{"formula": "amorphous Si3N4 terminated with 4.3 F atoms and 4.3 NH groups per nm²", "case": "etch step (*N)SiF3 + CHF3(g) → *N(CHF2) + SiF4(g) (CHF3 breaking the last Si-N back bond; once the site has reacted with 2 HF), reaction site: Si, initial bonds to F: 1.57, 1.58 and 1.58 Å, to N: 1.67 Å, bond broken: 1.67 Å, cell area: 1.16 nm²", "xc": "HSE06-D3(BJ)//r²SCAN+rVV10", "remark": "its edge-sharing tetrahedra may be unusually reactive; one patch of a glass that a learned potential made; one site of one small amorphous model; the surface is metastable, as it has a lower form", "calculated post-step slab gap (thin slab, incl. surface states, free of gaseous products) [eV]": 5.07, "highest occupied orbital energy ε_HOMO of the slab relative to E_vac (post-step, any volatile product removed) [eV]": -6.67, "lowest unoccupied energy level of the slab relative to vacuum after the reaction step and removal of any gaseous product [eV]": -1.60}
{"formula": "low-cristobalite SiO2(101) carrying 4.9 single (Q³) SiOH groups per 100 Å²", "case": "reaction O-H* + SiF4 → O-SiF3* + HF (first ligand exchange), 1.63 nm² supercell", "xc": "HSE06-D3(BJ)//r²SCAN+rVV10", "calculated thin-slab Eg including surface states prior to reaction [eV]": 7.75, "slab HOMO energy vs. vacuum before reaction [eV]": -9.19, "lowest unoccupied orbital energy of the unreacted slab on the vacuum scale [eV]": -1.44, "calculated band gap of the thin slab at the transition state (surface states included) [eV]": 7.76, "calculated E_LUMO − E_HOMO of the thin slab after the step (surface states counted, any volatile product removed) [eV]": 7.57, "position of the slab's highest filled level on the vacuum scale following the reaction and release of any volatile product [eV]": -9.08}